First-principles data

Calculations on a C atom (in CH3Cl2HfO; bonded to 3 H and O) of the adsorbed product of the step O-HfCl3* + MeOH → O-HfCl2(OMe)* + HCl (earlier: HfCl4 binds at O-H and loses Cl as HCl) on α-cristobalite SiO2(101) surface with 4.9 single silanol groups per nm² (at a coverage of 0.61/nm²) with r²SCAN ΔSCF on r²SCAN+rVV10 geometries (remark: not checked against measurements; the product may have lower forms) yield a core-level C 1s binding-energy shift (relative to C bonded to 3 H and O in gaseous MeOH) of -0.51 eV, an initial-state part of the C 1s shift (relative to C bonded to 3 H and O in gaseous MeOH) of 0.69 eV and a final-state (screening) part of the C 1s shift (relative to C bonded to 3 H and O in gaseous MeOH) of -1.20 eV. Calculations on a C atom (bonded to O and Cr, and to Ni of the surface; one of 2 alike) of intact adsorbed Cr(CO)6 on clean NiAl(110) (at a coverage of 1.08/nm²) with PBEsol ΔSCF on r²SCAN+rVV10 geometries (remark: not checked against measurements; at best metastable, as a reacted form is lower) yield a core-level C 1s binding-energy shift (relative to C bonded to O and Cr in gaseous Cr(CO)6, after adding the adsorbate-free surface's work function) of -3.12 eV. Calculations on a C atom (in C4CrO4; bonded to O and Cr, and to Ru of the surface) of reacted Cr(CO)6 (split into C4CrO4 (on Ru) and 2 × CO (on Ru)) on clean Ru(0001) surface (at a coverage of 0.99/nm²) with r²SCAN ΔSCF on r²SCAN+rVV10 geometries (remark: not checked against measurements; other products may be lower) yield a core-level C 1s binding-energy shift (relative to C bonded to O and Cr in gaseous Cr(CO)6, after adding the adsorbate-free surface's work function) of -3.47 eV, an initial-state part of the C 1s shift (relative to C bonded to O and Cr in gaseous Cr(CO)6, after adding the adsorbate-free surface's work function) of -0.17 eV and a final-state (screening) part of the C 1s shift (relative to C bonded to O and Cr in gaseous Cr(CO)6, after adding the adsorbate-free surface's work function) of -3.30 eV. With r²SCAN ΔSCF on r²SCAN+rVV10 geometries, we obtain for a C atom (in C2H5; bonded to 3 H and C) of reacted GaEt3 (split into C4H10FGa (with F from the slab, with no bond to the surface) and C2H5 (on Si)) on fluorine-passivated Si(100)-2×1 surface with a single F on every dimer atom (at a coverage of 0.85/nm²) (remark: not checked against measurements; other products may be lower) a core-level C 1s binding-energy shift (relative to C bonded to 3 H and C in gaseous GaEt3) of 0.20 eV, an initial-state part of the C 1s shift (relative to C bonded to 3 H and C in gaseous GaEt3) of 1.66 eV and a final-state (screening) part of the C 1s shift (relative to C bonded to 3 H and C in gaseous GaEt3) of -1.46 eV. Calculations on a native C interstitial complexed with a native C interstitial in 4H-SiC (4H polytype, charge +2, on the C site with 4 Si at 1.88 to 1.90 Å and the C site with 4 Si at 1.89 Å, atom: C with 2 C at 1.29 to 1.41 Å and 2 Si at 1.89 to 1.98 Å, part of the defect) with r²SCAN ΔSCF (remark: such values missed their lab check; less sure, as charge may have moved towards the hole) yield a core-level C 1s binding-energy shift (relative to the mean over C's sites in the perfect crystal) of 2.57 eV and a final-state (screening) part of the C 1s shift (relative to the mean over C's sites in the perfect crystal) of -0.21 eV. Calculations on a C atom (bonded to 3 H and S) of intact adsorbed MeSH on Si-terminated bare CoSi2(111) surface (outermost trilayer Si-Co-Si) (at a coverage of 0.91/nm²) with PBEsol ΔSCF on r²SCAN+rVV10 geometries (remark: not checked against measurements) yield a core-level C 1s binding-energy shift (relative to C bonded to 3 H and S in gaseous MeSH, after adding the adsorbate-free surface's work function) of -1.63 eV. With r²SCAN ΔSCF on r²SCAN+rVV10 geometries, we obtain for a C atom (bonded to 3 H and Si; one of 2 alike) of intact adsorbed SiMe2(NMe2)2 on Mo(110), with half a layer of O in threefold hollows (2×1) (coverage 0.89 per nm²) (remark: not checked against measurements; the hole is probably overscreened in this small cell) a core-level C 1s binding-energy shift (relative to C bonded to 3 H and Si in gaseous SiMe2(NMe2)2, after adding the adsorbate-free surface's work function) of -0.51 eV and a final-state (screening) part of the C 1s shift (relative to C bonded to 3 H and Si in gaseous SiMe2(NMe2)2, after adding the adsorbate-free surface's work function) of -1.55 eV. Calculations on C incorporated on the Si sublattice in beta-Si3N4 (charge -2, atom: C with 3 N at 1.51 to 1.53 Å and 1 Si at 1.94 Å, part of the defect) with HSE06 ΔSCF on r²SCAN geometries (remark: such values missed their lab check) yield a core-level C 1s binding-energy shift (relative to C on Si's site at charge 0) of -4.63 eV. Calculations on a C atom (bonded to 3 H and C; one of 2 alike) of intact adsorbed acetylacetone (enol) on bare Cu(111) (coverage 1.14 per nm²) with PBEsol ΔSCF on r²SCAN+rVV10 geometries (remark: not checked against measurements) yield a core-level C 1s binding-energy shift (relative to C bonded to 3 H and C in gaseous Hacac, 1.50 Å from its heavy neighbour, after adding the adsorbate-free surface's work function) of -1.10 eV. Calculations on a C atom (bonded to 2 H, C and Al; C-C 1.54 Å, C-Al 2.02 Å) of intact adsorbed AlEt3 on amorphous Al2O3 with 7.2 OH groups/nm² (at a coverage of 0.90/nm²) with r²SCAN ΔSCF on r²SCAN+rVV10 geometries (remark: not checked against measurements; one small patch, and a learned potential made the glass; the surface is metastable, as it has a lower form) yield a core-level C 1s binding-energy shift (relative to C bonded to 2 H, C and Al in gaseous AlEt3) of -1.25 eV, an initial-state part of the C 1s shift (relative to C bonded to 2 H, C and Al in gaseous AlEt3) of -0.35 eV and a final-state (screening) part of the C 1s shift (relative to C bonded to 2 H, C and Al in gaseous AlEt3) of -0.90 eV. With HSE06 ΔSCF on r²SCAN+rVV10 geometries, we obtain for a C atom (in C7H12NOZr; bonded to 3 H and N; one of 2 alike) of the adsorbed product of the step O-Zr(C5H5)(NMe2)2* + H2O → O-Zr(C5H5)(NMe2)(OH)* + HNMe2 (earlier: ZrCp(NMe2)3 binds at O-H and loses NMe2 as HNMe2) on monoclinic ZrO2(-111) hydroxylated to 4.5 bridged OH groups/nm² (at a coverage of 0.75/nm²) (remark: not checked against measurements; the product may have lower forms) a core-level C 1s binding-energy shift (relative to C bonded to 3 H and N in gaseous ZrCp(NMe2)3) of -0.82 eV. Calculations on a C atom (bonded to 3 H and C; one of 2 alike) of intact adsorbed iPrOH on bare TiN(100) (coverage 0.86 per nm²) with r²SCAN ΔSCF on r²SCAN+rVV10 geometries (remark: not checked against measurements; the hole is probably overscreened in this small cell) yield a core-level C 1s binding-energy shift (relative to C bonded to 3 H and C in gaseous iPrOH, after adding the adsorbate-free surface's work function) of -1.43 eV and a final-state (screening) part of the C 1s shift (relative to C bonded to 3 H and C in gaseous iPrOH, after adding the adsorbate-free surface's work function) of -1.97 eV. Calculations on a C atom (in C2H5O; bonded to 2 H, O and C) of reacted Si(OEt)4 (split into C6H15O3Si (on Ir and O) and C2H5O (on Ir)) on Ir(111) slab with a p(2×2) array of O adatoms in threefold fcc positions (¼ monolayer) (at a coverage of 0.98/nm²) with r²SCAN ΔSCF on r²SCAN+rVV10 geometries (remark: not checked against measurements; other products may be lower) yield a core-level C 1s binding-energy shift (relative to C bonded to 2 H, O and C in gaseous Si(OEt)4, after adding the adsorbate-free surface's work function) of -1.54 eV, an initial-state part of the C 1s shift (relative to C bonded to 2 H, O and C in gaseous Si(OEt)4, after adding the adsorbate-free surface's work function) of 1.02 eV and a final-state (screening) part of the C 1s shift (relative to C bonded to 2 H, O and C in gaseous Si(OEt)4, after adding the adsorbate-free surface's work function) of -2.56 eV. With RPBE ΔSCF on r²SCAN+rVV10 geometries, we obtain for a C atom (in CH3Zn; bonded to 3 H and Zn) of reacted ZnMe2 (split into CH3Zn (on Rh) and CH3 (on Rh)) on clean Rh(111) surface (at a coverage of 1.01/nm²) (remark: not checked against measurements; other products may be lower; a charge-transfer final state, so the main line may lie higher) a core-level C 1s binding-energy shift (relative to C bonded to 3 H and Zn in gaseous ZnMe2, after adding the adsorbate-free surface's work function) of -1.64 eV. With RPBE ΔSCF on r²SCAN+rVV10 geometries, we obtain for a C atom (bonded to 2 C and N, and to W of the surface) of intact adsorbed aniline on clean W(110) surface (at a coverage of 0.88/nm²) (remark: not checked against measurements) a core-level C 1s binding-energy shift (relative to C bonded to N and 2 C in gaseous aniline, after adding the adsorbate-free surface's work function) of -0.73 eV. With r²SCAN ΔSCF on r²SCAN+rVV10 geometries, we obtain for a C atom (bonded to 3 H and O) of intact adsorbed MeOH on clean NiSi(010) (Pnma setting, b the shortest axis) (at a coverage of 0.89/nm²) (remark: not checked against measurements; the thin slab distorts; the surface is metastable, as it has a lower form) a core-level C 1s binding-energy shift (relative to C bonded to 3 H and O in gaseous MeOH, after adding the adsorbate-free surface's work function) of -0.73 eV, an initial-state part of the C 1s shift (relative to C bonded to 3 H and O in gaseous MeOH, after adding the adsorbate-free surface's work function) of 1.92 eV and a final-state (screening) part of the C 1s shift (relative to C bonded to 3 H and O in gaseous MeOH, after adding the adsorbate-free surface's work function) of -2.65 eV.